First-principles data

When hexagonal ZrTaB4 [P6/mmm, #191] is calculated with LAK, the mean density of states in a window of roughly ±0.2 eV centred on E_F is 0.220 states/eV per atom.
We ran PBEsol on orthorhombic SnTaHf2 [Cmcm, #63] and found that its mean density of states in a window of roughly ±0.2 eV centred on E_F is 0.741 states/eV per atom, its modulus of rigidity (Hill average) is 54.09 GPa, its VRH Young's modulus is 143.8 GPa, its ν (Hill average) is 0.330, its polycrystalline longitudinal sound velocity is 3.948 km s⁻¹ and its polycrystalline transverse sound velocity is 1.990 km s⁻¹.
We ran r²SCAN+SOC on trigonal Mo4Si2CN [P-3m1, #164] and found that its mean density of states in a window of roughly ±0.2 eV centred on E_F is 0.795 states/eV per atom.
When cubic AlSc2Mg [Fm-3m, #225] (keeping the MgY2Al lattice) is calculated with r2SCAN, the mean density of states in a window of roughly ±0.2 eV centred on E_F is 0.763 states/eV per atom, the average band velocity magnitude at E_F is 3.291 10⁵ m/s, the isotropically averaged Drude plasma energy is 3.223 eV and the product of resistivity and electron mean free path, averaged over directions is 17.80 10⁻¹⁶ Ω m².
When cubic SnCu2Zr [Fm-3m, #225] is calculated with vdW-DF-C09, the mean density of states in a window of roughly ±0.2 eV centred on E_F is 0.422 states/eV per atom, the average band velocity magnitude at E_F is 4.923 10⁵ m/s, the modulus of rigidity (Hill average) is 36.93 GPa, the VRH Young's modulus is 101.6 GPa, the C11 is 160.4 GPa and the C12 is 123.5 GPa.
We ran PBEsol on hexagonal NiScGe [P63mc, #186] (keeping the ScNiSn lattice) and found that its mean density of states in a window of roughly ±0.2 eV centred on E_F is 0.758 states/eV per atom, its isotropically averaged Drude plasma energy is 3.891 eV, its unscreened plasma energy in the basal plane is 3.486 eV, its ħω_p,c is 4.596 eV, its product of resistivity and electron mean free path, averaged over directions is 11.91 10⁻¹⁶ Ω m² and its ρλ figure of merit for basal-plane transport is 16.68 10⁻¹⁶ Ω m².
When cubic MoTa2Ti [Fm-3m, #225] is calculated with WC, the mean density of states in a window of roughly ±0.2 eV centred on E_F is 1.447 states/eV per atom and the average band velocity magnitude at E_F is 4.586 10⁵ m/s.
We ran PBEsol on orthorhombic Ta2TiC2 [Immm, #71] (keeping the HfTa2C2 lattice) and found that its mean density of states in a window of roughly ±0.2 eV centred on E_F is 0.374 states/eV per atom.
When orthorhombic NiMnO2 [Cmmm, #65] (under 12 GPa) is calculated with PBEsol, the mean density of states in a window of roughly ±0.2 eV centred on E_F is 0.670 states/eV per atom, the spin polarisation of the electronic states near the Fermi level is 12.73 % and the largest local magnetic moment (spin contribution) is 3.686 Bohr magnetons.
We ran r2SCAN on monoclinic W3Ta2Zr [P2/m, #10] and found that its mean density of states in a window of roughly ±0.2 eV centred on E_F is 0.966 states/eV per atom, its isotropically averaged Drude plasma energy is 6.491 eV and its product of resistivity and electron mean free path, averaged over directions is 7.092 10⁻¹⁶ Ω m².
When cubic CdNi4Sc [F-43m, #216] is calculated with SCAN, the mean density of states in a window of roughly ±0.2 eV centred on E_F is 0.616 states/eV per atom.
We ran PBEsol on tetragonal Sb4GaNAs4 [I-4, #82] (keeping the In4GaNAs4 lattice) and found that its mean density of states in a window of roughly ±0.2 eV centred on E_F is 0.434 states/eV per atom.